Q: What does ωB97M-V//r2SCAN+rVV10 give for the etch step (*O)2(*S)SiF + HCl(g) → (*O)(*S)SiClF + *OH (HCl breaking the Si-O back bond; S in place of one of the site's O neighbours) on OH-covered SiO2 (101) surface (α-cristobalite model) with 4.9 (Si-O)3Si-OH groups per nm² (1.63 nm² cell) (remark: not checked against measurements)?
A: The initial-state adsorption energy E_ads (negative values indicate binding) is -0.27 eV, the ΔE from the separated reactants to the product is 0.79 eV and the reaction energy from the separated reactants to the product, at the best site found is 0.24 eV.

Task: estimate the rev-vdW-DF2//r2SCAN+rVV10 result for the reaction H(g) + Cl* → HCl(g) (abstraction by a radical) at a surface Si atom on Cl-terminated Si(001)-(2×1) under +3.0% in-plane strain (2.51 nm² cell) (remark: not checked against measurements).
Answer: binding energy before reaction (negative if bound) -0.07 eV, reaction energy with both reactants and products at infinite separation -0.50 eV, energy change from separated reactants to products still adsorbed on the surface -0.73 eV and desorption energy of the volatile product 0.23 eV

Task: estimate the HSE06-D3(BJ)//r2SCAN+rVV10 with a ωB97M-V cluster correction result for the etch step (*Ge)2(*GeH)SiH + Cl2(g) → (*Ge)2SiHCl + *GeHCl (Cl2 breaking the Si-Ge dimer bond) on Si0.5Ge0.5(100)-(2×1), with one H on each dimer atom (at a site where one Si atom starts bonded to H at 1.49, Ge at 2.38, Ge at 2.39, Ge at 2.44 Å, 1.22 nm² cell) (remark: not checked against measurements; one random arrangement of the alloy).
Answer: initial-state adsorption energy E_ads (negative values indicate binding) -0.16 eV and ΔE from the separated reactants to the product -3.28 eV

Q: What does r2SCAN+rVV10 give for the reaction SiH2Cl2(g) → SiH2Cl* + Cl* (dissociative adsorption) at the two atoms of one dimer (bare Si and bare Si) on Si(001)-(2×1) with H on the surrounding sites and one subsurface Ga atom right under the reaction site (2.36 nm² cell) (remark: not checked against measurements)?
A: The binding energy before reaction (negative if bound) is -0.39 eV and the ΔE_rxn from the separated reactants to the product is -1.68 eV.

Task: estimate the HSE06-D3(BJ)//r2SCAN+rVV10 result for the etch step (*Ge)GeF3 + HCl(g) → *GeH + GeClF3(g) (HCl breaking the last Ge-Ge back bond; once the site has reacted with 2 HF) on Ge(100)-(2×1), with one H on each dimer atom (1.28 nm² cell) (remark: not checked against measurements).
Answer: binding energy of the reactant to the surface (negative if bound) -0.30 eV and net energy change from separated reactants to separated products at the best site located 0.33 eV

Q: What does r2SCAN+rVV10 give for the etch step *Hf + *OH + HCl(g) → *Hf-Cl + H2O(g) (HCl turning OH into H2O; once the site has reacted with 1 HCl) on bare monoclinic HfO2(-111) (1.31 nm² cell) (remark: not checked against measurements)?
A: The initial-state adsorption energy E_ads (negative values indicate binding) is -0.56 eV and the reaction energy with products still adsorbed, relative to the separated reactants is -0.90 eV.

Q: What does HSE06-D3(BJ)//r2SCAN+rVV10 give for the ligand transfer O* + SO2Cl2 → O-SO2Cl* + Cl*, which hands Cl to a top Al atom (originally bonded to 3 O) on bare a-Al2O3 slab (1.11 nm² cell) (remark: not checked against measurements; one patch of a glass that a learned potential made)?
A: The initial-state adsorption energy E_ads (negative values indicate binding) is -1.05 eV, the ΔE from the separated reactants to the product is -2.93 eV and the reaction energy from the separated reactants to the product, at the best site found is -3.00 eV.